Within PBE0@PBE, the neutral O interstitial in ZrSiC2 (space group R3m) (28-atom simulation cell) is found to have a computed largest energy gap near the Fermi level of 2.375 eV and a computed E_LUMO − E_HOMO of 2.375 eV. Within GGA-PBEsol, In substituting for Mn in a sheet of MnNiCl4 (25% In) is found to have a work function of 5.24 eV. Within WC, the (010) TiPtNiAl3 surface (space group Amm2) (7.8 Å thick) is found to have a density of states within about 0.2 eV of the Fermi energy of 0.618 states/eV per atom. An O substitutional on N (next to 1 Ge and 3 Si) in GeSi2N4 (space group Imma) (1-in-16 replacement) was studied in r²SCAN+D3(BJ), where its substitutional energy equals -0.35 eV. A (001) slab of ScAlO3 (scandium aluminate) (space group C2/m) (11.5 Å thick) was studied in rigid-ion Morse (force field), where its surface energy equals 2.26 J/m2. Within GGA-PBE, a (010) slab of NiSi (nickel monosilicide) (space group Pmmn) (4.9 Å thick) is found to have a density of states within about 0.2 eV of the Fermi energy of 0.535 states/eV per atom. The (11-20) surface of TaMoCN (space group P3m1) (5.8 Å film) was studied in GGA-PBEsol, where its density of states within about 0.2 eV of the Fermi energy equals 0.415 states/eV per atom. A Si substitutional on P (site 2 of 4) in ordered In0.6Ga0.4P0.8As0.2 (space group Cm) (1-in-12 replacement) was studied in RPBE (remark: doubtful: it includes the strain energy of another functional's geometry), where its substitutional energy equals 1.44 eV. Within PET-OMAD-S (machine-learned potential), neutral Mo on the vanadium site in VMoN2 (space group P-3m1) (relative to the pure elements, supercell of 36 atoms) is found to have a defect formation enthalpy ΔHf of 1.49 eV. A neutral vacancy on the Ge sublattice in ordered MgGe0.5Si0.5O3 (space group R3) (40-atom simulation cell) was studied in GGA-PBE, where its mean outward relaxation of the nearest neighbours around the defect equals 0.204 Å and its largest displacement of a host atom equals 0.364 Å. Al2Ti (space group Fm-3m) was studied in SCAN, where its density of states within about 0.2 eV of the Fermi energy equals 0.614 states/eV per atom and its average vF equals 4.508 10⁵ m/s. Within GGA-PBE, TaNb3O10 (space group Pm) is found to have a mass density of 4.146 g/cm3, an average nearest-neighbor distance ⟨dNN⟩ of 1.860 Å, a unit-cell edge length a of 5.717 Å, a unit-cell edge length b of 3.585 Å, a length of lattice vector c of 12.11 Å and a β angle of the conventional unit cell of 90.02 °. the (100) Rb2PdAgF6 surface (space group I4/mmm) (12.2 Å thick) was studied in GGA-PBEsol, where its average nearest-neighbor distance ⟨dNN⟩ equals 2.198 Å, its distance between the top and bottom atomic planes of the slab equals 11.72 Å and its minimum distance between any two atoms equals 1.941 Å. Within r²SCAN+D3(BJ), an ultrathin sheet of alpha-silver difluoride (2-layer stack) is found to have an average nearest-neighbor distance ⟨dNN⟩ of 2.064 Å, a distance between the outermost atomic planes of 4.341 Å and an average spacing between adjacent layers of 2.911 Å. ordered Mg0.8Zn0.2O (space group I4/mmm) was studied in rigid-ion Morse (force field), where its G_Hill equals 103.0 GPa, its VRH Young's modulus equals 257.5 GPa, its elastic constant C11 equals 311.8 GPa, its elastic constant C12 equals 94.80 GPa, its elastic constant C13 equals 108.5 GPa and its elastic constant C33 equals 300.7 GPa. Within PBE+D3, Hg2Al3InSe8 (space group C2) is found to have a directionally averaged hole effective mass (harmonic mean) of 0.317 m0.